Simulation summary

AM05 run on ZnNi12Sb3 [P4/mmm], Ag substitutional on Ni (site 3 of 5), 8.33% Ag doping finished: DOS within ~0.4 eV of E_F = 0.803 states/eV per atom
r2SCAN run on CoWGe2Si2 [P4/mmm] finished: DOS within ~0.4 eV of E_F = 0.298 states/eV per atom
v2-sregTM run on AgS2 [Pa-3], neutral missing Ag atom, supercell of 24 atoms finished: DOS within ~0.4 eV of E_F = 0.458 states/eV per atom
r²SCAN+rVV10 run on AlB2-type hafnium diboride [P6/mmm] finished: DOS within ~0.4 eV of E_F = 0.094 states/eV per atom
PBEsol run on Cr2NbHf2N5 [R3m], B substitutional on N (next to 3 Hf and 3 Nb), on 1 of 20 sublattice sites finished: DOS within ~0.4 eV of E_F = 0.392 states/eV per atom, spin polarisation in the vicinity of the Fermi level = 12.55 %, cell spin magnetic moment = 18.36 μ_B, largest on-site spin moment = 2.121 μ_B
v2-sregTM run on Sn4PtIr [P4/mmm] (remark: doubtful) finished: DOS within ~0.4 eV of E_F = 0.299 states/eV per atom
HSE06 run on AlSr3O [Pm-3m] finished: DOS within ~0.4 eV of E_F = 0.584 states/eV per atom, G_Hill = 12.20 GPa, Hill Young's modulus E_H = 33.38 GPa, elastic stiffness constant C11 = 43.46 GPa, elastic stiffness constant C12 = 41.70 GPa, elastic stiffness constant C44 = 36.53 GPa
PBEsol run on Al2Co3Mo3 [R32], Zn substitutional on Al, on 1 of 8 sublattice sites finished: DOS within ~0.4 eV of E_F = 0.880 states/eV per atom
HSE06 run on Pd7ScSr2P3 [I-4m2] finished: DOS within ~0.4 eV of E_F = 0.317 states/eV per atom
PBEsol+SOC run on TaHfSi2C4 [P3m1], N substitutional on C (next to 3 Hf and 1 Ta), 6.25% N doping finished: DOS within ~0.4 eV of E_F = 0.245 states/eV per atom
r2SCAN run on Hf3ZrSb2As2 [P3m1], neutral As interstitial, 32-atom cell finished: DOS within ~0.4 eV of E_F = 0.369 states/eV per atom
LDA run on Al6CuNi3Pt2 [Amm2] finished: DOS within ~0.4 eV of E_F = 0.318 states/eV per atom
optB88-vdW run on Zr2Si2TeSe [P4mm] (remark: doubtful) finished: DOS within ~0.4 eV of E_F = 0.210 states/eV per atom
MGGAC run on Al6Ni2AuPt3Zr4Hf2 [Cm] finished: DOS within ~0.4 eV of E_F = 0.392 states/eV per atom
HSE06 run on Al4Ga3AgSr2 [P-4m2], Cd substitutional on Ag, on 1 of 4 sublattice sites finished: DOS within ~0.4 eV of E_F = 0.207 states/eV per atom
r2SCAN run on Ti5HfC3 [C2/m], neutral missing C atom (site 2 of 4), supercell of 36 atoms finished: DOS within ~0.4 eV of E_F = 0.682 states/eV per atom